Relaxed structures from a DFT study of a free-standing 1.83 nm diameter [110] nanowire of RuAl (Pm-3m); 84 atoms per repeat

They can include metastable forms, forms that only their symmetry keeps from distorting, and reference structures, such as a clean host or a free molecule. Many lattices were held, and may come from another functional.

A wire (42 Al and 42 Ru atoms), relaxed in PBEsol:
84
Lattice="4.2186 0 0 0 29.1 0 0 -14.55 25.2013" pbc="T F F"
Al 0 4.029 4.645
Al 2.109 6.135 4.646
Al 0 8.415 4.646
Al 2.109 10.521 4.645
Ru 2.109 4.012 5.915
Ru 0 6.219 5.851
Ru 2.109 8.331 5.851
Ru 0 10.538 5.915
Ru 0 1.984 6.064
Ru 2.109 12.566 6.064
Al 0 4.111 7.43
Al 2.109 6.2 7.388
Al 0 8.35 7.388
Al 2.109 10.439 7.43
Al 2.109 1.977 7.464
Al 0 12.573 7.464
Al 0 0.01 7.603
Al 2.109 14.54 7.603
Ru 2.109 4.123 8.9
Ru 0 6.221 8.866
Ru 2.109 8.329 8.866
Ru 0 10.427 8.901
Ru 2.109 -0.059 8.987
Ru 0 2.069 8.966
Ru 2.109 12.481 8.966
Ru 0 14.61 8.987
Al 0 -0.084 10.441
Al 2.109 2.031 10.406
Al 0 4.136 10.387
Al 2.109 6.24 10.35
Al 0 8.31 10.35
Al 2.109 10.414 10.387
Al 0 12.519 10.406
Al 2.109 14.634 10.441
Ru 2.109 4.141 11.844
Ru 0 6.222 11.836
Ru 2.109 8.328 11.836
Ru 0 10.41 11.844
Ru 2.109 -0.075 11.896
Ru 0 2.026 11.874
Ru 2.109 12.524 11.874
Ru 0 14.625 11.896
Al 0 -0.102 13.341
Al 2.109 2.034 13.322
Al 0 4.124 13.316
Al 2.109 6.248 13.32
Al 0 8.302 13.32
Al 2.109 10.426 13.316
Al 0 12.516 13.322
Al 2.109 14.652 13.341
Ru 2.109 -0.048 14.844
Ru 0 2.035 14.782
Ru 2.109 4.151 14.799
Ru 0 6.2 14.804
Ru 2.109 8.35 14.804
Ru 0 10.399 14.799
Ru 2.109 12.515 14.782
Ru 0 14.598 14.844
Al 0 -0.102 16.189
Al 2.109 2.153 16.182
Al 2.109 6.247 16.247
Al 0 8.303 16.247
Al 0 12.397 16.182
Al 2.109 14.652 16.189
Al 0 4.053 16.289
Al 2.109 10.497 16.289
Ru 2.109 0.356 17.691
Ru 0 6.159 17.704
Ru 2.109 8.391 17.704
Ru 0 14.194 17.691
Ru 2.109 4.151 17.782
Ru 0 10.399 17.782
Ru 0 1.792 17.893
Ru 2.109 12.758 17.893
Al 2.109 6.378 19.077
Al 0 8.172 19.077
Al 0 4.041 19.174
Al 2.109 10.509 19.174
Al 2.109 2.291 19.442
Al 0 12.259 19.442
Ru 0 6.049 20.602
Ru 2.109 8.501 20.602
Ru 2.109 4.641 20.668
Ru 0 9.909 20.668

A wire (42 Al and 42 Ru atoms), relaxed in r2SCAN:
84
Lattice="4.2186 0 0 0 29.1 0 0 -14.55 25.2013" pbc="T F F"
Al 0 4.025 4.637
Al 2.109 6.133 4.643
Al 0 8.417 4.642
Al 2.109 10.525 4.637
Ru 0 6.212 5.832
Ru 2.109 8.338 5.832
Ru 2.109 4 5.891
Ru 0 10.551 5.891
Ru 0 1.956 6.027
Ru 2.109 12.594 6.028
Al 0 4.091 7.413
Al 2.109 6.192 7.375
Al 0 8.358 7.375
Al 2.109 10.459 7.413
Al 2.109 1.97 7.454
Al 0 12.58 7.454
Al 0 0.006 7.589
Al 2.109 14.544 7.59
Ru 0 6.217 8.85
Ru 2.109 8.333 8.85
Ru 2.109 4.118 8.888
Ru 0 10.432 8.888
Ru 2.109 -0.094 8.954
Ru 0 2.055 8.952
Ru 2.109 12.495 8.952
Ru 0 14.644 8.954
Al 2.109 6.236 10.34
Al 0 8.314 10.34
Al 0 -0.068 10.432
Al 2.109 2.005 10.397
Al 0 4.126 10.377
Al 2.109 10.424 10.377
Al 0 12.545 10.397
Al 2.109 14.618 10.433
Ru 2.109 4.13 11.839
Ru 0 6.223 11.831
Ru 2.109 8.327 11.831
Ru 0 10.42 11.839
Ru 2.109 -0.112 11.889
Ru 0 2.023 11.874
Ru 2.109 12.527 11.874
Ru 0 14.662 11.889
Al 0 -0.088 13.337
Al 2.109 2.004 13.326
Al 0 4.119 13.319
Al 2.109 6.236 13.321
Al 0 8.314 13.321
Al 2.109 10.431 13.319
Al 0 12.546 13.326
Al 2.109 14.638 13.338
Ru 0 2.026 14.797
Ru 2.109 4.131 14.806
Ru 0 6.206 14.804
Ru 2.109 8.344 14.804
Ru 0 10.419 14.806
Ru 2.109 12.524 14.797
Ru 2.109 -0.098 14.851
Ru 0 14.648 14.851
Al 0 -0.087 16.188
Al 2.109 2.114 16.183
Al 0 12.436 16.183
Al 2.109 14.637 16.188
Al 0 4.055 16.295
Al 2.109 6.236 16.255
Al 0 8.314 16.255
Al 2.109 10.495 16.295
Ru 2.109 0.353 17.747
Ru 0 6.168 17.717
Ru 2.109 8.382 17.717
Ru 0 14.197 17.747
Ru 2.109 4.128 17.789
Ru 0 10.422 17.789
Ru 0 1.78 17.923
Ru 2.109 12.77 17.923
Al 2.109 6.363 19.096
Al 0 8.186 19.096
Al 0 4.059 19.176
Al 2.109 10.491 19.176
Al 2.109 2.307 19.477
Al 0 12.243 19.477
Ru 0 6.049 20.63
Ru 2.109 8.501 20.63
Ru 2.109 4.621 20.702
Ru 0 9.928 20.702

A wire (42 Al and 42 Ru atoms), relaxed in r2SCAN:
84
Lattice="4.2186 0 0 0 29.1 0 0 -14.55 25.2013" pbc="T F F"
Al 0 4.027 4.634
Al 2.109 6.13 4.64
Al 0 8.421 4.64
Al 2.109 10.524 4.634
Ru 0 6.215 5.832
Ru 2.109 8.335 5.832
Ru 2.109 3.993 5.886
Ru 0 10.558 5.886
Ru 0 1.958 6.029
Ru 2.109 12.592 6.029
Al 0 4.094 7.412
Al 2.109 6.189 7.372
Al 0 8.362 7.372
Al 2.109 10.456 7.412
Al 2.109 1.971 7.464
Al 0 12.579 7.464
Al 0 0.007 7.592
Al 2.109 14.544 7.592
Ru 0 6.219 8.849
Ru 2.109 8.331 8.849
Ru 0 2.054 8.948
Ru 2.109 4.12 8.889
Ru 0 10.43 8.889
Ru 2.109 12.496 8.948
Ru 2.109 -0.097 8.961
Ru 0 14.647 8.961
Al 2.109 6.237 10.34
Al 0 8.313 10.34
Al 0 -0.06 10.438
Al 2.109 2.004 10.405
Al 0 4.124 10.375
Al 2.109 10.426 10.375
Al 0 12.546 10.405
Al 2.109 14.61 10.438
Ru 2.109 4.137 11.839
Ru 0 6.221 11.83
Ru 2.109 8.329 11.83
Ru 0 10.413 11.84
Ru 2.109 -0.115 11.914
Ru 0 2.03 11.878
Ru 2.109 12.52 11.878
Ru 0 14.665 11.914
Al 0 -0.073 13.34
Al 2.109 2.02 13.332
Al 0 4.115 13.327
Al 2.109 6.24 13.324
Al 0 8.31 13.324
Al 2.109 10.435 13.327
Al 0 12.53 13.332
Al 2.109 14.623 13.34
Ru 0 2.022 14.814
Ru 2.109 4.136 14.809
Ru 0 6.205 14.804
Ru 2.109 8.345 14.804
Ru 0 10.414 14.809
Ru 2.109 12.528 14.814
Ru 2.109 -0.085 14.861
Ru 0 14.634 14.861
Al 0 -0.113 16.192
Al 2.109 2.121 16.222
Al 0 12.429 16.222
Al 2.109 14.663 16.192
Al 0 4.064 16.295
Al 2.109 6.245 16.261
Al 0 8.304 16.26
Al 2.109 10.486 16.295
Ru 2.109 0.205 17.738
Ru 0 6.165 17.736
Ru 2.109 8.385 17.736
Ru 0 14.345 17.738
Ru 2.109 4.139 17.788
Ru 0 10.411 17.788
Ru 0 1.817 17.859
Ru 2.109 12.733 17.859
Al 2.109 6.362 19.118
Al 0 8.188 19.118
Al 0 4.03 19.171
Al 2.109 10.52 19.171
Al 2.109 2.243 19.386
Al 0 12.307 19.386
Ru 0 6.026 20.636
Ru 2.109 8.523 20.636
Ru 2.109 4.551 20.688
Ru 0 9.999 20.688
